1. orthorhombic V2FeNi5 [Pbam, no. 55]: r2SCAN field gradient Vzz (V) -0.72 ×10²¹ V/m², field gradient's asymmetry (V) 0.80, quadrupole coupling size (V) 0.908 MHz, highest NQR line (V) 0.181 MHz, field gradient Vzz (Fe) -1.00 ×10²¹ V/m², field gradient's asymmetry (Fe) 0.96
2. hexagonal Zr4AsN2S [P-6m2, no. 187]: r2SCAN width of hyperbolic range 0.00 eV, mean interband ε2 from 800 to 2500 nm 24
3. triclinic CrTi5(PO4)6 [P1, no. 1]: r2SCAN+U elastic constant (C24) -7.2 GPa, elastic constant (C25) -1.9 GPa, elastic constant (C26) -20.2 GPa, elastic constant (C34) -9.6 GPa, elastic constant (C35) -18.8 GPa, elastic constant (C36) -3.6 GPa
4. orthorhombic BaCu2CrS4 [I222, no. 23]: HSE06 calculated band gap 1.21 eV
5. orthorhombic Cr3Mn3B4 [Amm2, no. 38]: r2SCAN elastic constant (C44) 194 GPa, elastic constant (C55) 223 GPa, elastic constant (C66) 241 GPa
6. trigonal Ir2Al3 [P-3m1, no. 164]: r2SCAN shear modulus 76.4 GPa, Young's modulus 202 GPa, Poisson ratio 0.32, density 9.98 g/cm³, hydrostatic bulk modulus 186 GPa, universal anisotropy index 0.24
7. rhombohedral CsTl2TmCl6 [R3, no. 146]: r2SCAN+rVV10 electron effective mass 1.00 electron masses
8. monoclinic Sr4Mg3Ga2 [C2/m, no. 12]: r2SCAN field gradient Vzz (Ga) 4.55 ×10²¹ V/m², field gradient's asymmetry (Ga) 0.27, quadrupole coupling size (Ga) 18.8 MHz, highest NQR line (Ga) 9.52 MHz
9. hexagonal TbCo4B [P6/mmm, no. 191]: r2SCAN reflectance (450 nm) 53 %, reflectance (550 nm) 58 %, reflectance (633 nm) 61 %, reflectance (650 nm) 62 %
10. CaPd5Bi2 [I4/mmm]: r2SCAN quadrupole coupling size (Bi) 319 MHz, highest NQR line (Bi) 53.1 MHz
11. monoclinic Ag2In2Se3S [C2, no. 5]: r2SCAN+SOC valence split off energy 0.15 eV, valence spin splitting 6 meV, valence spin splitting coefficient α 0.19 eV Å, conduction spin splitting 0.00 meV, conduction spin splitting coefficient α 0.09 eV Å
12. tetragonal LaSbO [I4/mmm, no. 139]: r2SCAN electrons per atom (filled shells, Sb 5p) 3.4, band centre from the Fermi level (filled shells, Sb 5p) -2.82 eV, electrons per atom (filled shells, O 2p) 4.7, band centre from the Fermi level (filled shells, O 2p) -4.55 eV